DFT results

Compound  Space group  System  experimental value  Theory  Remark  Result
half-Heusler SnAuY  F-43m  (110) surface plane, thickness t = 4.7 Å  -  GGA-PBEsol  -  specific surface energy 1.26 J/m²
AgCo  P-6m2  -  -  LDA  -  magnetization M 0.91 μB per atom
NiFeB2  Amm2  (010) surface plane, thickness t = 5.6 Å  -  BLYP  -  E_vac − EF 4.15 eV
antifluorite K2PtCl6  Fm-3m  (111) surface, 11.5 Å film  -  HSE06@PBE  -  computed energy band gap 3.35 eV
Ta2Ga3Ag3  P-4m2  -  -  GGA-PBEsol  doubtful: it includes the strain energy of another functional's geometry  ΔE_mix vs. I4/mmm TaGa3 and I4/mmm TaAg3 137.7 meV atom⁻¹
BaHfSe6  -  sheet  -  GGA-PBE  doubtful  E_vac − EF 6.17 eV
ZnTe (zinc telluride)  -  (110) surface plane, thickness t = 6.4 Å  ZnTe (zincblende, F-43m): electron affinity 3.53 eV  HSE  -  E_vac − E_CBM 3.49 eV
zinc-blende magnesium selenide  -  (110) surface plane, thickness t = 16.8 Å  -  LDA  -  E_vac − E_CBM 3.86 eV
TiVGe2  Immm  (100) surface plane, thickness t = 7.1 Å  -  GGA-PBE  -  density of states N(E) averaged over approximately EF ± 0.2 eV 1.072 states/eV per atom
WSeS (tungsten sulfide selenide)  C2/m  neutral sulfur-on-selenium antisite defect (site 1 of 2), periodic cell with 24 atoms  -  PBE+D3(BJ)  -  average outward relaxation of the first-neighbor shell around the defect -0.021 Å; largest atomic shift in the host crystal 0.028 Å
AlIn3Ga2As6  P1  -  -  PET-OMat-S (machine-learned potential)  -  compression modulus 54 GPa
Si6Ge3CSn2  P1  -  -  GGA-PBEsol  -  lattice parameter a 6.697 Å; lattice parameter b 6.699 Å; length of lattice vector c 6.721 Å
PtAg  P4/mmm  -  -  GGA-PBE  -  atomic volume 16.6 Å³/atom
C54 titanium disilicide  -  (100) surface plane, thickness t = 6.0 Å  -  GGA-PBE  doubtful: it includes the strain energy of another functional's geometry  specific surface energy 2.09 J/m²
LiTi2O4  Imm2  (010) surface, 6.0 Å film  -  r2SCAN+D3(BJ)  doubtful  density of states N(E) averaged over approximately EF ± 0.2 eV 0.165 states/eV per atom
Zn2Cd2SeTe3  R3m  -  -  r2SCAN+D3(BJ)  -  orientationally averaged effective hole mass (harmonic average) 0.263 mₑ
SnMg14Li  Amm2  neutral missing magnesium atom (site 6 of 7), periodic cell with 32 atoms  -  GGA-PBEsol  -  density of states N(E) averaged over approximately EF ± 0.4 eV 0.397 states/eV per atom
Ru2NbTi  Fm-3m  (110) surface plane, thickness t = 6.6 Å  -  optB88-vdW  -  density of states N(E) averaged over approximately EF ± 0.2 eV 0.731 states/eV per atom
WMoS3Se  P3m1  Ta substituting for W, 1 in 4  -  GGA-PBE  doubtful: it includes the strain energy of another functional's geometry  ΔE_sub -0.83 eV
B2 FeRh  Pm-3m  (110) surface, 4.2 Å film  -  GGA-PBEsol  -  magnetization M 2.14 μB per atom
TiHfSr2O6  I4/m  (100) surface plane, thickness t = 11.2 Å  -  LDA+U  -  E_vac − E_CBM 3.01 eV
B20 MnSi  P213  (001) surface, 8.9 Å film  -  r2SCAN+rVV10  doubtful: it includes the strain energy of another functional's geometry  specific surface energy 2.13 J/m²
MoW2Si6  C222  -  -  GGA-PBE  -  compression modulus 216 GPa
SnZn2SiN4  Pc  -  -  vdW-DF-C09  -  formation enthalpy -0.67 eV atom⁻¹
Zn2HgTe3  P3m1  (11-20) surface plane, thickness t = 8.8 Å  -  GGA-PBEsol  -  average nearest-neighbor distance 2.624 Å; slab thickness between the outermost nuclei 7.537 Å; separation of the closest pair of atoms 2.579 Å
Ag2IBr  P4/nmm  (100) surface, 8.6 Å film  -  PET-OMat-S (machine-learned potential)  -  specific surface energy -0.05 J/m²
GaScF6  R-3  -  -  LDA  -  formation enthalpy -3.49 eV atom⁻¹
V2TiHfO8  P1  -  -  r²SCAN  -  atomic volume 10.5 Å³/atom
GaIn2As3  P3m1  (11-20) surface plane, thickness t = 8.5 Å  -  GGA-PBE  -  specific surface energy 0.44 J/m²
CdCaBr4  P2/m  free-standing 2D crystal, thickness of 2 layers  -  r2SCAN+D3(BJ)-ATM  -  IP 7.74 eV
Janus SnSSe  -  free-standing 2D crystal, thickness of 4 layers  -  HSE06@PBE  doubtful  E_vac − E_CBM 4.85 eV
Ru (elemental ruthenium)  -  neutral ruthenium self-interstitial, vs. pure elements, 36 atoms/cell  -  EAM (force field)  -  energy of formation 5.58 eV